Simulation summary

At the rev-vdW-DF2 level, Al(CH3)F2* on Al/Ni-terminated NiAl(110) shows a closest Al(ads)–Ni(surf) contact of 2.37 Å, a minimum Al(ads)-Al(surf) bond distance of 2.89 Å, a closest F(ads)–Al(surf) contact of 1.90 Å, an aluminum–carbon bond length in the adsorbate of 1.94 Å, a carbon–hydrogen bond length in the adsorbate of 1.10 Å and an aluminum–fluorine bond length in the adsorbate of 1.83 Å.